Computed values

The reaction Zr-O + H2 → Zr-H + H-O of one molecule with one Zr-O bond in amorphous Zr2Al2O7 (at one 2.16 Å bond picked as typical, with the attacked Zr bonded to 6 O, and the leaving O to 1 Al and 2 Zr at angles of 117° and 125° to the bond, with the molecule beside it, before it reacts) was studied in r²SCAN+rVV10 (remark: a learned potential made the glass), where its Zr(attacked)–O(leaving) distance equals 2.17 Å, its Zr–H distance (attacked atom to the molecule's attacking atom) equals 2.30 Å, its attacking hydrogen–transferred hydrogen separation equals 0.75 Å and its r(leaving O···transferred H) equals 3.31 Å.